MgCl₂ on GaS (antiparallel heterobilayer, AbbA BaC stacking), sites lettered from the bottom, anions in capitals, strained to a common lattice
functional: HSE06-D3(BJ) on r²SCAN+rVV10 geometries
remark: not checked against measurements
potential step (top vacuum minus bottom vacuum): 76.0 mV

AbC CbA-stacked ZrSSe/ZrS₂ heterobilayer with ZrSSe on top, ordered Se-Zr-S from the bottom, sites lettered from the bottom, anions in capitals, strained to a common lattice
functional: HSE06-D3(BJ) on r²SCAN+rVV10 geometries
remark: not checked against measurements
potential step (top vacuum minus bottom vacuum): 58.6 mV

AbC BcA-stacked parallel MgCl₂-on-SnS₂ heterobilayer, sites lettered from the bottom, anions in capitals, strained to a common lattice
functional: HSE06-D3(BJ) on r²SCAN+rVV10 geometries
remark: not checked against measurements
potential step (top vacuum minus bottom vacuum): 63.6 mV

bilayer of GaSe-type In2SSe (S-In-In-Se from the bottom) in AbbA AbbA stacking, sites lettered from the bottom, anions in capitals
functional: rev-vdW-DF2
remark: not checked against measurements
potential step (top vacuum minus bottom vacuum): 467.7 mV